Relaxed structures from a DFT study of these cases:
- an O vacancy with added S near the interface of amorphous HfO2 on amorphous In2O3
- an O vacancy near the interface of amorphous HfO2 on amorphous In2O3

They can include metastable forms and reference structures, such as a clean host or a free molecule. Learned potentials proposed many of the starting structures, and made any amorphous part.

A periodic cell (Hf40In52O157S, charge +5, net moment 1 μB), relaxed in HSE06:
250
Lattice="11 0 0 0 11 0 0 0 26.2338" pbc="T T T"
O 7.795 3.762 0.025
Hf 5.789 5.409 0.341
O 9.559 7.253 0.327
Hf 7.722 8.17 0.257
O 5.79 9.443 0.316
O 0.087 4.553 0.377
In 1.912 5.66 0.435
O 4.046 6.355 0.436
In 9.787 0.302 0.649
O 1.013 0.845 0.627
O 7.68 1 0.743
O 2.747 3.68 0.985
O 2.752 9.696 1.11
In 4.174 8.223 1.286
In 5.712 0.334 1.447
In 0.778 2.915 1.46
O 3.773 1.285 1.625
O 6.683 7.002 1.564
O 8.624 9.461 1.643
In 10.809 8.29 1.877
O 9.889 2.019 1.962
O 1.632 7.168 1.964
In 7.902 2.862 2.095
O 5.628 4.554 2.125
In 2.111 0.157 2.482
O 6.108 1.983 2.714
In 4.232 3.052 2.724
O 0.964 4.689 2.927
O 0.278 10.063 3.039
O 8.219 4.673 3.207
O 1.327 1.932 3.337
O 4.352 7.464 3.293
In 7.536 9.298 3.349
O 5.647 10.204 3.299
In 6.359 6.034 3.444
In 10.153 5.338 3.629
In 2.403 6.378 3.698
O 10.094 7.428 3.702
In 10.273 1.52 4.02
O 3.51 4.504 4.145
O 8.247 2.012 4.152
O 7.197 7.636 4.414
O 2.696 10.545 4.529
In 6.34 0.959 4.65
O 4.343 2.016 4.694
In 1.627 3.573 4.656
In 4.266 9.037 4.768
O 10.447 3.464 4.953
In 0.812 9.527 4.991
O 7.919 10.461 4.992
O 2.291 7.995 5.146
In 8.111 3.755 5.312
O 6.319 5.085 5.385
O 1.316 5.571 5.519
In 8.936 7.551 5.565
O 10.76 0.447 5.712
O 9.207 5.535 5.717
In 4.785 3.701 5.852
In 3.239 0.849 6.15
O 5.116 10.695 6.172
O 6.686 2.469 6.273
O 10.377 8.852 6.437
O 1.88 2.542 6.459
O 4.626 7.922 6.583
In 9.052 10.548 6.673
In 10.802 4.769 6.824
In 2.64 6.7 6.852
In 5.971 6.346 7.143
O 4.141 5.193 7.218
O 7.571 7.866 7.151
O 4.239 2.312 7.53
In 0.395 1.564 7.575
O 9.9 3.09 7.748
O 1.942 10.887 7.663
In 5.728 9.378 7.803
In 6.071 1.421 7.97
O 1.514 4.96 8.093
O 7.466 10.792 8.09
O 10.198 0.052 8.421
O 1.624 7.655 8.383
In 2.947 3.593 8.508
O 9.834 5.913 8.524
In 0.51 9.359 8.524
O 7.189 5.177 8.597
In 8.213 7.185 9.011
O 5.893 7.732 9.096
O 4.794 10.914 9.074
O 1.59 2.093 9.44
In 9.098 3.995 9.432
In 0.662 6.161 9.501
In 2.792 0.308 9.629
O 9.686 8.726 9.585
O 6.47 2.282 9.814
In 8.709 10.812 9.95
O 4.02 4.318 10.114
In 6.081 4.339 10.133
O 1.539 9.844 10.413
O 9.404 1.804 10.639
O 10.852 4.469 10.557
O 6.824 10.024 10.899
In 5.616 0.756 11.001
O 7.954 7.257 11.129
In 5.872 7.966 11.118
In 0.389 2.521 11.155
O 7.964 4.233 11.247
O 0.695 7.001 11.38
O 3.64 0.983 11.465
In 9.808 8.156 11.618
O 5.803 5.796 11.705
In 3.797 5.177 11.993
O 3.769 7.412 11.968
In 2.029 8.598 11.96
O 9.208 10.191 11.984
O 1.97 4.108 12.157
In 8.346 2.515 12.383
In 0.143 5.287 12.621
O 6.793 1.119 12.709
O 0.974 1.353 12.833
In 7.651 5.756 12.764
O 10.292 3.462 12.969
In 3.07 2.11 13.12
O 5.968 8.687 13.143
In 7.391 10.183 13.096
O 4.642 3.46 13.187
O 9.505 6.657 13.197
O 0.222 8.85 13.187
In 10.521 10.811 13.441
O 3.052 9.135 13.773
O 9.24 1.478 14.049
O 7.353 3.764 14.149
O 3.905 5.779 14.108
Hf 4.446 7.738 14.07
O 1.763 3.629 14.243
O 0.748 6.171 14.484
O 6.499 6.318 14.516
Hf 0.12 2.479 14.663
O 8.94 9.418 14.741
O 3.682 0.87 14.771
Hf 5.413 4.377 14.804
Hf 10.432 7.713 14.835
O 0.505 0.403 15.2
In 2.247 10.317 15.233
Hf 2.346 5.399 15.483
O 6.997 0.531 15.643
Hf 8.059 2.404 15.597
O 9.81 3.724 15.658
O 0.879 8.622 15.826
O 5.436 8.325 15.881
O 3.633 3.837 15.97
O 9.1 6.588 16.079
O 3.06 7.247 16.051
Hf 5.017 1.042 16.205
O 5.989 2.821 16.214
Hf 7.081 6.946 16.465
O 9.433 1.177 16.563
O 1.052 2.391 16.578
Hf 8.463 10.377 16.552
O 5.704 5.449 16.697
S 4.461 9.203 16.763
Hf 9.471 4.856 17.254
O 1.662 5.03 17.317
O 7.594 8.707 17.285
O 5.431 10.273 17.416
O 1.965 10.382 17.419
Hf 0.228 0.735 17.483
O 8.082 3.407 17.451
Hf 1.973 8.205 17.513
O 10.215 9.862 17.529
O 3.789 1.282 17.706
Hf 2.63 3.137 17.664
Hf 6.312 4.187 18.049
O 0.274 7.205 18.062
O 7.737 5.816 18.189
O 4.479 3.58 18.546
O 7.91 10.923 18.592
O 10.594 4.408 18.798
O 1.542 1.572 18.983
O 5.696 7.638 18.999
O 10.138 1.515 19.09
O 2.841 6.781 19.079
Hf 9.991 8.558 19.061
Hf 6.625 9.482 19.144
Hf 2.913 0.103 19.416
Hf 1.135 5.749 19.387
O 2.244 9.136 19.492
O 2.178 3.893 19.605
O 8.183 8.131 19.693
O 4.72 10.003 20.009
O 6.138 4.58 20.116
Hf 0.238 2.899 20.166
Hf 7.006 6.555 20.334
Hf 3.934 8.009 20.28
O 10.395 9.984 20.303
Hf 8.813 0.712 20.372
Hf 4.198 3.555 20.527
O 0.051 7.405 20.519
O 3.939 1.551 20.601
O 7.123 1.892 20.617
O 7.142 10.285 21.041
O 8.522 5.253 21.098
O 0.338 4.876 21.184
O 9.527 2.549 21.32
O 1.882 10.876 21.307
O 5.4 7.138 21.412
Hf 5.682 0.747 21.681
Hf 0.898 9.127 21.662
Hf 7.481 3.606 21.784
O 3.263 4.7 21.872
O 2.687 8.026 21.897
O 1.11 2.458 21.982
Hf 9.918 6.45 22.081
O 7.873 7.5 22.11
O 5.39 2.874 22.197
O 9.248 0.203 22.344
O 10.044 8.529 22.672
O 4.209 10.988 22.786
Hf 2.393 1.067 22.944
O 6.41 5.015 22.908
Hf 8.124 9.577 22.88
Hf 1.388 4.401 22.995
O 0.774 6.466 23.075
Hf 10.151 1.826 23.316
Hf 6.32 6.996 23.394
O 6.731 0.483 23.496
O 8.152 2.939 23.533
Hf 4.456 4.443 23.567
O 6.188 9.009 23.585
O 2.989 2.873 23.786
O 4.46 6.498 23.811
O 1.194 9.126 23.754
O 0.73 0.686 23.933
O 10.75 3.708 23.928
Hf 2.58 7.358 23.921
O 9.41 6.28 24.052
O 2.528 5.245 24.471
Hf 4.991 10.346 24.586
Hf 10.482 7.989 24.751
O 8.573 9.055 24.792
O 3.105 0.493 24.925
O 3.517 8.946 24.9
O 9.273 1.238 25.045
Hf 7.348 1.907 25.129
O 6.874 6.648 25.315
O 5.13 3.856 25.389
In 9.478 4.709 25.39
O 5.463 1.123 25.634
O 1.29 7.395 25.551
Hf 1.756 10.146 25.595
In 3.599 2.297 25.894
O 10.858 9.553 26.227

A periodic cell (Hf40In52O158), relaxed in r2SCAN:
250
Lattice="11 0 0 0 11 0 0 0 26.2338" pbc="T T T"
O 7.738 3.825 0.027
Hf 7.69 8.15 0.188
Hf 5.857 5.35 0.303
O 9.535 7.213 0.265
O 5.796 9.402 0.27
O 0.073 4.599 0.4
In 1.936 5.673 0.376
O 4.094 6.297 0.377
In 9.769 0.297 0.628
O 1.007 0.834 0.597
O 7.64 1.018 0.728
O 2.747 3.676 0.978
O 2.744 9.67 1.07
In 4.152 8.174 1.234
In 5.696 0.297 1.434
In 0.766 2.927 1.441
O 6.741 6.939 1.513
O 3.75 1.251 1.609
O 8.614 9.459 1.558
In 10.798 8.286 1.826
O 9.868 2.042 1.913
O 1.667 7.192 1.909
In 7.864 2.87 2.092
O 5.633 4.519 2.095
In 2.091 0.14 2.451
O 6.074 1.96 2.7
In 4.205 3.038 2.71
O 0.983 4.713 2.908
O 0.226 10.092 3.003
O 8.198 4.681 3.181
O 4.376 7.414 3.246
O 1.321 1.937 3.304
In 7.569 9.28 3.307
O 5.647 10.163 3.261
In 6.329 6.02 3.432
In 10.138 5.348 3.596
O 10.066 7.458 3.649
In 2.402 6.373 3.672
In 10.26 1.485 3.978
O 8.233 1.997 4.117
O 3.518 4.51 4.129
O 7.156 7.641 4.401
O 2.693 10.542 4.479
In 6.331 0.936 4.638
In 1.617 3.575 4.645
O 4.317 1.999 4.671
In 4.285 9.022 4.737
O 10.428 3.461 4.891
In 0.804 9.537 4.979
O 7.944 10.449 4.954
O 2.296 8 5.104
In 8.144 3.734 5.336
O 6.332 5.079 5.38
O 1.303 5.589 5.497
In 8.916 7.581 5.559
O 10.765 0.445 5.694
O 9.206 5.561 5.657
In 4.783 3.693 5.833
In 3.225 0.833 6.144
O 5.114 10.677 6.133
O 6.681 2.462 6.24
O 1.878 2.55 6.437
O 10.394 8.841 6.456
O 4.609 7.913 6.572
In 9.046 10.544 6.678
In 10.79 4.819 6.814
In 2.637 6.719 6.852
O 7.554 7.912 7.144
O 4.13 5.186 7.2
In 5.968 6.34 7.151
O 4.237 2.306 7.514
In 0.373 1.599 7.559
O 9.819 3.111 7.64
O 1.933 10.892 7.651
In 5.722 9.381 7.803
In 6.084 1.447 7.966
O 1.508 4.968 8.084
O 7.45 10.801 8.082
O 10.188 0.086 8.42
O 9.859 5.987 8.439
O 1.67 7.677 8.43
In 2.979 3.627 8.518
In 0.501 9.37 8.526
O 7.23 5.183 8.591
In 8.233 7.212 9.008
O 5.885 7.711 9.096
O 4.768 10.938 9.067
O 1.575 2.144 9.393
In 9.036 3.971 9.389
In 0.657 6.162 9.516
In 2.765 0.355 9.639
O 9.666 8.778 9.61
O 6.523 2.344 9.784
In 8.693 10.863 9.97
O 4.079 4.428 10.061
In 6.109 4.409 10.182
O 1.481 9.912 10.432
O 10.715 4.536 10.529
O 9.446 1.877 10.594
O 6.802 10.079 10.893
In 5.598 0.815 10.963
O 7.958 7.25 11.136
In 5.91 8.028 11.126
In 0.468 2.653 11.151
O 7.95 4.305 11.294
O 0.668 7.049 11.386
O 3.623 1.143 11.455
In 9.762 8.2 11.66
O 5.787 5.862 11.775
O 1.954 4.233 11.915
In 3.725 5.303 11.941
In 2.009 8.622 11.949
O 3.801 7.474 12.012
O 9.148 10.255 12.041
In 8.399 2.573 12.347
O 6.767 1.292 12.619
In 0.206 5.316 12.625
O 0.974 1.401 12.85
In 7.627 5.787 12.86
O 10.296 3.509 12.984
O 6.109 8.75 13.144
In 3.03 2.241 13.155
O 0.174 8.85 13.212
In 7.375 10.401 13.248
O 4.504 3.72 13.256
O 9.497 6.705 13.262
In 10.544 10.831 13.436
O 3.032 9.257 13.656
O 9.238 1.494 14.03
Hf 4.566 8.012 14.119
O 7.299 3.808 14.21
O 1.693 3.614 14.388
O 0.671 6.118 14.566
O 3.82 6.113 14.572
O 6.458 6.328 14.612
Hf 0.104 2.489 14.684
O 3.687 0.919 14.804
Hf 5.369 4.429 14.914
Hf 10.371 7.715 14.895
O 8.959 9.375 14.856
O 0.473 0.41 15.229
O 7.054 0.433 15.241
In 2.279 10.38 15.192
Hf 2.25 5.21 15.469
Hf 8.022 2.386 15.553
O 1.152 8.475 15.635
O 4.701 9.559 15.624
O 9.771 3.685 15.671
O 3.635 3.771 15.998
O 5.519 8.389 15.951
O 9.001 6.516 16.066
Hf 5.128 0.763 16.242
O 5.99 2.663 16.232
O 9.277 1.075 16.622
Hf 6.974 6.953 16.605
Hf 8.27 10.335 16.605
O 0.962 2.377 16.652
O 5.688 5.356 16.807
Hf 9.434 4.852 17.268
O 8.086 3.346 17.445
O 1.737 5.042 17.374
O 10.393 9.737 17.393
O 1.967 10.501 17.388
Hf 0.137 0.707 17.499
O 7.923 8.51 17.452
O 6.288 10.659 17.513
Hf 1.591 8.49 17.578
O 3.831 1.17 17.715
Hf 2.642 2.992 17.664
O 3.3 7.731 17.824
Hf 6.318 4.049 18.094
O 0.093 7.139 18.056
O 7.737 5.724 18.264
O 4.446 3.514 18.526
O 10.582 4.322 18.784
O 5.806 7.544 18.813
O 8.385 10.481 18.814
O 1.474 1.458 19.004
Hf 9.777 8.641 19.016
O 10.061 1.532 19.098
Hf 6.584 9.443 19.11
Hf 2.91 0.049 19.403
Hf 1.099 5.713 19.368
O 2.105 3.71 19.59
O 2.001 9.092 19.589
O 4.648 9.935 19.777
O 2.951 6.08 19.874
Hf 3.831 7.817 19.914
O 8.12 8.086 19.897
O 6.081 4.513 20.124
Hf 0.219 2.851 20.158
Hf 6.973 6.495 20.299
O 10.411 9.99 20.317
Hf 8.841 0.638 20.436
Hf 4.094 3.592 20.49
O 10.961 7.374 20.479
O 3.921 1.554 20.564
O 7.13 1.869 20.561
O 8.5 5.193 21.073
O 7.051 10.296 21.056
O 0.294 4.829 21.181
O 5.384 7.224 21.265
O 1.876 10.893 21.31
O 9.513 2.519 21.375
Hf 0.924 9.095 21.556
Hf 5.649 0.785 21.666
Hf 7.459 3.574 21.761
O 2.706 8.055 21.825
O 1.059 2.426 22.034
O 3.16 4.534 21.971
Hf 9.89 6.431 22.011
O 5.359 2.856 22.188
O 7.855 7.4 22.186
O 9.221 0.155 22.403
O 10.022 8.5 22.632
O 4.186 10.962 22.745
Hf 8.117 9.487 22.829
O 6.356 5.012 22.851
Hf 2.344 1.023 22.955
Hf 1.331 4.385 23.011
O 0.758 6.453 23.033
Hf 10.133 1.818 23.334
Hf 6.198 7.005 23.302
O 6.667 0.549 23.501
O 8.104 2.967 23.542
Hf 4.432 4.372 23.561
O 6.184 9.012 23.564
O 4.367 6.433 23.694
O 1.187 9.132 23.69
Hf 2.554 7.363 23.791
O 2.972 2.8 23.861
O 0.689 0.659 23.974
O 10.72 3.676 23.995
O 9.443 6.263 24.025
O 2.47 5.223 24.49
Hf 4.968 10.337 24.548
Hf 10.471 7.974 24.684
O 8.574 9.066 24.754
O 3.085 0.412 24.907
O 3.533 8.885 24.851
O 9.218 1.258 25.05
Hf 7.281 1.917 25.108
O 6.823 6.657 25.221
O 5.162 3.787 25.365
In 9.452 4.756 25.419
O 1.296 7.451 25.504
O 5.416 1.086 25.64
Hf 1.738 10.06 25.553
In 3.547 2.24 25.896
O 10.832 9.537 26.192
